Computed values

[DFT-r2SCAN] B4P2BiSb (#156): formation energy = 0.27 eV atom⁻¹
[DFT-r2SCAN] Lu3PdNi2 (#123): formation energy = -0.61 eV atom⁻¹
[PET-OMat-S (machine-learned potential)] Ti2Co2Pd2GaAl (#115): formation energy = -0.56 eV atom⁻¹
[WC] Y4LuP5 (#87) (remark: doubtful: it includes the strain energy of another functional's geometry): formation energy = -1.68 eV atom⁻¹
[DFT-PBEsol] PNi2GaO6 (R3): formation energy = -1.40 eV atom⁻¹
[DFT-HSE06] LaRhTl4Si2 (#123): formation energy = -0.11 eV atom⁻¹
[PET-OMat-S (machine-learned potential)] Co3Al2Si (#164): formation energy = -0.58 eV atom⁻¹
[MS-B86bl] tetragonal rutile SnO2: formation energy = -1.55 eV atom⁻¹ [experiment: formation enthalpy = -138.8 kcal/mol (rutile)]
[DFT-HSE06] TiNb2Cu (P4mm) (remark: doubtful: it includes the strain energy of another functional's geometry): formation energy = 0.07 eV atom⁻¹
[DFT (LDA)] Rb3ClBr2 (#164) (remark: doubtful: it includes the strain energy of another functional's geometry): formation energy = -2.00 eV atom⁻¹
[DFT-HSE06] YPt4Ag (#216): formation energy = -0.85 eV atom⁻¹
[r²SCAN+rVV10] FePtPdNi (P2/m) (remark: doubtful: it includes the strain energy of another functional's geometry): formation energy = -0.12 eV atom⁻¹
[DFT-r2SCAN] Fr3CuAg2As2 (#12): formation energy = -0.37 eV atom⁻¹
[DFT-PBEsol] SrAsP (Pna21): formation energy = -0.63 eV atom⁻¹
[DFT-r2SCAN] HgBe4SSe4 (R3m): formation energy = -0.75 eV atom⁻¹
[PET-OMat-S (machine-learned potential)] Nb4Mo3Co2 (#164): formation energy = 0.03 eV atom⁻¹